Calculations on a Si dangling bond (backed by three Si) near the interface of HfSiO4 on Si(001) (0.6 Å into the Si from interface 1, the upper (001) face of Si against HfSiO4, total charge +1, reaction: Si-H → bare Si + H in a nearby bond) with HISS (remark: one path at one site in one model; the same calculation in HSE06 missed its lab check) yield a transition-state energy relative to the neutral passivated site and a hole at the Si valence-band maximum of 2.19 eV and a product-state energy relative to the isolated neutral passivated site and a hole at the top of the Si valence band of 1.10 eV.
With harmonic transition-state theory on optB88-vdW//rev-vdW-DF2, we obtain for the reaction Ru(cyclo[C(CHCH3)CHCHCHCH])* → Ru* + cyclo[C(CHCH3)CHCHCHCH]* on Ru/Si-terminated CsCl-type RuSi(110) precovered with 12.3 Si per nm² (0.97 nm² cell) (remark: the same calculation in rev-vdW-DF2 missed its lab check on clean surfaces' barriers; the surface itself rearranges) a log10 of the forward rate constant in s⁻¹ at 200 °C of -1.8, a log10 of the forward rate constant in s⁻¹ at 300 °C of 1.0, a log10 of the forward rate constant in s⁻¹ at 400 °C of 3.0 and a log10 of the backward rate constant in site⁻¹ s⁻¹ at 300 °C and unit coverages of 0.5.
With r²SCAN, we obtain for vanadium (V, which isn't a vacancy) on Ti's site in anatase TiO2 [I41/amd] (net spin 0 μB at charge +1 and 1 μB at charge 0) (remark: this method missed its lab check) an E(+1/0) - E_VBM of 1.84 eV and an E_CBM - E(+1/0) of 0.68 eV.
Calculations on the etch step (*Si)SiH3 → *SiH + SiH2(g) (SiH2 leaving; once the site has reacted with 2 H2) on Si(110) with a monolayer of H (one on each outermost Si atom) (1.25 nm² cell) with r2SCAN+rVV10 (remark: its k-points omit Γ, so the gap may be too wide; may include the relief of strain in an etched pit) yield an E_HOMO − E_vac of the slab (after the step, any gaseous product desorbed) of -5.35 eV and a slab LUMO energy vs. vacuum after reaction, with any gas-phase product removed of -3.23 eV.
Calculations on the V_O–Ca_Hf center in monoclinic HfO₂ (charge +1, spin 1/2, on the O site with 3 Hf at a mean 2.08 Å, about C1 symmetry, nucleus: Hf with 7 O at 2.04 to 2.23 Å, 2.23 Å from the atom with the most spin) with DD-PBE0 on HSE06 geometries (remark: this charge is never the stable one) yield a net spin within the atom's Voronoi cell of -0.013 electrons.
Calculations on the reaction H(g) → H(surface) on initially bare Ag(111), after adsorbing 10.4 H per nm² (0.86 nm² cell) with RPBE//r2SCAN+rVV10 (remark: r2SCAN+rVV10 missed its lab check) yield a mean energy of reaction for building up this coverage from zero of -1.94 eV.
With LAK on r2SCAN geometries, we obtain for an O atom (bonded to 2 Ga and 1 Zn; to 2 Ga and 2 Zn without the defect; 2.08 Å from the defect) at an O vacancy (charge 0; the missing O was bonded to 3 Ga; nearest metals Ga at 1.5 Å, Ga at 1.6 Å, Ga at 2.2 Å, Ga at 3.1 Å and Zn at 3.5 Å) in Ga-Zn-O in the amorphous phase (Ga:Zn at. ratio 5:1) (remark: such values missed their lab check; a learned potential made the glass) a NQCC C_Q for ¹⁷O of 4.37 MHz.
With harmonic transition-state theory on RPBE//rev-vdW-DF2, we obtain for cyclo[CCCHCH(O)CHCH]* → cyclo[CCCHCCH(O)CH]* + H* on Ir(100) a log10 of the forward rate constant in s⁻¹ at 200 °C of -0.9, a log10 of the forward rate constant in s⁻¹ at 300 °C of 1.6, a log10 of the forward rate constant in s⁻¹ at 400 °C of 3.4 and a log10 of the backward rate constant in site⁻¹ s⁻¹ at 300 °C and unit coverages of 9.1.
Calculations on an H atom (of a hydroxyl; nearest O at 0.974 and 1.70 Å; its O has Zn at 1.98 Å (which has 4 O), Zn at 2.07 Å (4 O)) at interstitial H (charge -1; as a hydroxyl; nearest metals Zn at 2.5 Å, Zn at 2.5 Å, Ga at 2.6 Å, Ga at 2.6 Å and Ga at 2.9 Å) in amorphous 1:2:1 indium-gallium-zinc oxide with r²SCAN (remark: such values missed their lab check, which had only other elements; a learned potential made the glass; metals trap two of the electrons, and in HSE06 such forms are almost never as stable as charge +1; includes a lasting rearrangement of the glass) yield a NQCC C_Q for ²H of 0.256 MHz and an asymmetry parameter of the nuclear quadrupole interaction of 0.04.
Calculations on vacancy-mediated vanadium diffusion in hexagonal CW [P6̄m2] (on W's site, paired with a vacancy of W) with r²SCAN (remark: not checked against measurements) yield a binding energy of the solute–vacancy pair (positive values mean binding) of 0.19 eV.
Calculations on La-substituted polar orthorhombic HfO₂ with La on 6.25% of cation sites and 1.56% of the O sites vacant to compensate it ((001) film at +1% biaxial strain, one quasi-random Hf30La2O63 cell, uniform polarization reversal through the tetragonal structure) with LDA (remark: the same calculation in r2SCAN+rVV10 missed its lab check; the tetragonal structure is no minimum here, so the path may pass by others; real films switch at far lower fields) yield an intrinsic switching field from the maximum slope of the energy path, forward of 12.8 MV/cm and an ideal coercive field from the steepest point of the switching energy profile, backward of 9.5 MV/cm.
Calculations on N-adlayer-covered stepped Ru(101̄5) (9.9 N atoms/nm²) with RPBE on rescaled rev-vdW-DF2 geometries (remark: the same calculation in rev-vdW-DF2 missed its lab check on pure metals; metastable, as a structure with two adatoms bonded lies lower) yield a mean E_ads per N from NH₃(g) with release of 3/2 H₂(g), negative for exothermic adsorption of 0.68 eV.